Simulation summary

According to PBEsol, with the gap widened to HSE06's, antiperovskite HNa3Te (carriers: holes) has an electronic permittivity with the gap widened to HSE06's of 4.2 and a static permittivity with the gap widened to HSE06's of 11.5.
According to PBEsol, with the gap widened to HSE06's, K3Cu3P2 (space group R-3m) (carriers: electrons) has an electronic permittivity with the gap widened to HSE06's of 6.5 and a static permittivity with the gap widened to HSE06's of 11.3.
At the PBEsol, with the gap widened to HSE06's level, KLiTe (space group P-6m2) (carriers: holes) shows an electronic permittivity with the gap widened to HSE06's of 3.9 and a static permittivity with the gap widened to HSE06's of 8.0.
According to PBEsol, with the gap widened to HSE06's, chalcopyrite lithium gallium ditelluride (space group I-42d) (carriers: holes) has an electronic permittivity with the gap widened to HSE06's of 6.6 and a static permittivity with the gap widened to HSE06's of 9.1.